1. beta-Si3N4 (0001) with 6.0 OH and 6.0 NH groups per nm², reaction Ru(tmm)(CO)3 → Ru(tmm)(CO)2* + CO (Ru(tmm)(CO)3 = tricarbonyl(trimethylenemethane)ruthenium) at a full inhibitor layer of (dimethylamino)trimethylsilane (bound by SiMe3(NMe2) + H* → SiC3H9* + C2H7N; 2.0 per nm²), 1.50 nm² cell, gas at 10 Pa: transition-state theory on HSE06-D3(BJ)//r²SCAN+rVV10 (remark: not checked against measurements; a higher saddle may lie on the way; an unconfirmed saddle; the slab has a lower form; with estimated vibrations) log10 of the net turnover frequency in s⁻¹ at 150 °C, neglecting competing reactions -30.9, log10 of the net turnover frequency in s⁻¹ at 250 °C, neglecting competing reactions -25.0, log10 of the net turnover frequency in s⁻¹ at 350 °C, neglecting competing reactions -21.0
2. a-SiO2 with a surface OH coverage of 4.1 per nm², reaction O-H* + HfCp(NMe2)3 → O-Hf(C5H5)(NMe2)2* + HNMe2 (HfCp(NMe2)3 = (cyclopentadienyl)tris(dimethylamido)hafnium) at a full inhibitor layer of butylphosphonic acid (bound by BuPO3H2 + OH* → PC4H10O3* + H2O; 3.4 per nm²), 1.45 nm² cell, gas at 10 Pa: transition-state theory on optB88-vdW//r²SCAN+rVV10 (remark: not checked against measurements; from a constrained structure, not a true saddle; one patch of a glass that a learned potential made; the separated products may be too high; the slab has a lower form; the true top may be higher; with estimated vibrations) log10 of the net turnover frequency in s⁻¹ at 150 °C, neglecting competing reactions -23.0, log10 of the net turnover frequency in s⁻¹ at 250 °C, neglecting competing reactions -19.6, log10 of the net turnover frequency in s⁻¹ at 350 °C, neglecting competing reactions -17.3
3. clean TiN(100), reaction [C6H4N3]* + Ru(EtCp)2 → EtCp* + [C6H4N3]Ru(EtCp)* (Ru(EtCp)2 = bis(ethylcyclopentadienyl)ruthenium) at a full inhibitor layer of benzotriazole (bound by benzotriazole → C6H4N3* + ½ H2; 5.0 per nm²), 1.78 nm² cell, gas at 10 Pa: transition-state theory on rev-vdW-DF2//r²SCAN+rVV10 (remark: not checked against measurements; a surface atom is drawn up, over an unknown barrier; from a constrained structure, not a true saddle; its electronic state is in doubt; the final products' energy is unknown; with estimated vibrations) log10 of the net turnover frequency in s⁻¹ at 150 °C, neglecting competing reactions -148.5, log10 of the net turnover frequency in s⁻¹ at 250 °C, neglecting competing reactions -120.3, log10 of the net turnover frequency in s⁻¹ at 350 °C, neglecting competing reactions -101.1
4. Mo(110) (clean surface), reaction Mo(PhEt)2 → C16H19Mo* + H* (by C-H scission; Mo(PhEt)2 = bis(ethylbenzene)molybdenum) at a full inhibitor layer of (dimethylamino)trimethylsilane (bound by SiMe3(NMe2) → SiC5H14N* + ½ H2; 2.0 per nm²), 1.54 nm² cell, gas at 10 Pa: transition-state theory on optB88-vdW//r²SCAN+rVV10 (remark: not checked against measurements; a structure isn't fully relaxed; an unconfirmed saddle; assumes that the H is carried off; with estimated vibrations) log10 of the net turnover frequency in s⁻¹ at 150 °C, neglecting competing reactions -5.7, log10 of the net turnover frequency in s⁻¹ at 250 °C, neglecting competing reactions -5.0, log10 of the net turnover frequency in s⁻¹ at 350 °C, neglecting competing reactions -4.5
5. bare Cu(111), reaction C6H13S* + H2O → HexSH + OH* at a full inhibitor layer of hexanethiol (bound by HexSH → C6H13S* + ½ H2; 6.1 per nm²), 1.48 nm² cell, gas at 10 Pa: transition-state theory on optB88-vdW//r²SCAN+rVV10 (remark: r2SCAN+rVV10 missed its lab check on layers' densities and losses; a higher saddle may lie on the way) log10 of the net turnover frequency in s⁻¹ at 150 °C, neglecting competing reactions -14.8, log10 of the net turnover frequency in s⁻¹ at 250 °C, neglecting competing reactions -10.7, log10 of the net turnover frequency in s⁻¹ at 350 °C, neglecting competing reactions -8.5, log10 of the net turnover frequency in s⁻¹ at 450 °C, neglecting competing reactions -7.2
6. a-Al2O3 with a surface OH coverage of 7.2 per nm², reaction [C2H5S]* + MoCl5 → Cl* + [C2H5S]MoCl4 at a full inhibitor layer of ethanethiol (bound by EtSH + OH* → C2H5S* + H2O; 4.5 per nm²), 1.11 nm² cell, gas at 10 Pa: transition-state theory on r²SCAN+rVV10 (remark: not checked against measurements; from a constrained structure, not a true saddle; one patch of a glass that a learned potential made; the slab has a lower form; with estimated vibrations) log10 of the net turnover frequency in s⁻¹ at 250 °C, neglecting competing reactions 4.1, log10 of the net turnover frequency in s⁻¹ at 400 °C, neglecting competing reactions 3.3, log10 of the net turnover frequency in s⁻¹ at 550 °C, neglecting competing reactions 2.3
7. amorphous MoO3 with 4.1 OH per nm² (a model of molybdenum's native oxide), reaction [C4H9O3P]H* + HfCl4 → [C4H9O3P]HfCl3* + HCl at a full inhibitor layer of butylphosphonic acid (bound by BuPO3H2 + OH* → PC4H10O3* + H2O; 3.4 per nm²), less one molecule per cell,, 1.46 nm² cell, gas at 10 Pa: transition-state theory on optB88-vdW//r²SCAN+rVV10 (remark: not checked against measurements; a structure isn't fully relaxed; from a constrained structure, not a true saddle; one patch of a glass that a learned potential made; the reference layer relaxed to a lower form; with estimated vibrations) log10 of the net turnover frequency in s⁻¹ at 150 °C, neglecting competing reactions 4.1, log10 of the net turnover frequency in s⁻¹ at 250 °C, neglecting competing reactions 4.1, log10 of the net turnover frequency in s⁻¹ at 350 °C, neglecting competing reactions 4.1
8. W(110) (clean surface), reaction Hf(NMe2)4 → Hf(NMe2)3* + NMe2* (Hf(NMe2)4 = tetrakis(dimethylamido)hafnium) at a full inhibitor layer of ethanethiol (bound by EtSH → C2H5S* + ½ H2; 6.1 per nm²), 1.48 nm² cell, gas at 10 Pa: transition-state theory on rev-vdW-DF2//r²SCAN+rVV10 (remark: not checked against measurements; from a constrained structure, not a true saddle; the final products' energy is unknown; the inhibitors move aside, over an unknown barrier; with estimated vibrations) log10 of the net turnover frequency in s⁻¹ at 150 °C, neglecting competing reactions -50.2, log10 of the net turnover frequency in s⁻¹ at 250 °C, neglecting competing reactions -41.9, log10 of the net turnover frequency in s⁻¹ at 350 °C, neglecting competing reactions -36.3
9. a-HfO2 with a surface OH coverage of 6.7 per nm², reaction O-H* + Hf(NMe2)4 → O-Hf(NMe2)3* + HNMe2 (Hf(NMe2)4 = tetrakis(dimethylamido)hafnium) at a full inhibitor layer of (diethylamino)trimethylsilane (bound by SiMe3(NEt2) + H* → SiC3H9* + C4H11N; 2.5 per nm²), 1.19 nm² cell, gas at 10 Pa: transition-state theory on rev-vdW-DF2//r²SCAN+rVV10 (remark: not checked against measurements; a surface atom is drawn up, over an unknown barrier; one patch of a glass that a learned potential made; the top may be a constrained point on the way into the layer; with estimated vibrations) log10 of the net turnover frequency in s⁻¹ at 150 °C, neglecting competing reactions -16.0, log10 of the net turnover frequency in s⁻¹ at 250 °C, neglecting competing reactions -14.0, log10 of the net turnover frequency in s⁻¹ at 350 °C, neglecting competing reactions -12.6
10. bare Ru(0001), reaction Ru(C6H6)(chd) → C12H13Ru* + H* (by C-H scission; Ru(C6H6)(chd) = (benzene)(1,3-cyclohexadiene)ruthenium) at a full inhibitor layer of aniline (bound by aniline → C6H6N* + ½ H2; 1.9 per nm²), less one molecule per cell,, 1.57 nm² cell, gas at 10 Pa: transition-state theory on rev-vdW-DF2//r²SCAN+rVV10 (remark: not checked against measurements; an unconfirmed saddle; assumes that the H is carried off; with estimated vibrations) log10 of the net turnover frequency in s⁻¹ at 150 °C, neglecting competing reactions 4.2, log10 of the net turnover frequency in s⁻¹ at 250 °C, neglecting competing reactions 4.2, log10 of the net turnover frequency in s⁻¹ at 350 °C, neglecting competing reactions 4.1
11. Cu2O(100) with 5.6 bridging OH per nm² (a model of copper's native oxide), carrying the product of O-H* + Ru(PhEt)(Et-chd) → O-Ru(PhEt)(Et-chd·H)*, reaction Ru(PhEt)(Et-chd·H)* + H2 → RuH(PhEt)(Et-chd·H)* + H* (with that H on an atom that held the fragment), 1.43 nm² cell, gas at 10 Pa: transition-state theory on HSE06-D3(BJ)//r²SCAN+rVV10 (remark: not checked against measurements; a by-product's leaving isn't counted; a lower path may exist; a product has no bond to the surface, and might desorb; other bonds change too; with estimated vibrations) log10 of the net turnover frequency in s⁻¹ at 150 °C, neglecting competing reactions -10.6, log10 of the net turnover frequency in s⁻¹ at 250 °C, neglecting competing reactions -7.8, log10 of the net turnover frequency in s⁻¹ at 350 °C, neglecting competing reactions -5.9, log10 of the net turnover frequency in s⁻¹ at 450 °C, neglecting competing reactions -4.5
12. bare Si0.5Ge0.5(100) in the p(2×2) buckled-dimer reconstruction, reaction GeH4 → GeH3* + H*, 1.22 nm² cell, gas at 10 Pa: transition-state theory on r²SCAN+rVV10 (remark: this method missed its lab check on sticking probabilities; a by-product's leaving isn't counted; a lower path may exist; one random arrangement of the alloy; the product can fall back, so it assumes a further step that takes 1 s) log10 of the net turnover frequency in s⁻¹ at 150 °C, neglecting competing reactions 2.0, log10 of the net turnover frequency in s⁻¹ at 250 °C, neglecting competing reactions 1.9, log10 of the net turnover frequency in s⁻¹ at 350 °C, neglecting competing reactions 1.9, log10 of the net turnover frequency in s⁻¹ at 450 °C, neglecting competing reactions 1.2